Calculated properties

Crystal, System, Theory, Remark, Bulk-averaged out-of-plane polar cation–anion offset Δz_bulk [angstrom]
short-circuited Mo(110)/wurtzite Al0.67Sc0.33N(0001)/Mo(110) capacitor, "8 cation planes thick, ordered alloy with zigzag chains of the rarer cation, bcc Mo strained to fit the film, abrupt single-domain model, with Ru in place of the metal of the electrode's first plane at its top interface, polarized toward the top interface", r²SCAN+rVV10, not checked against measurements, 0.50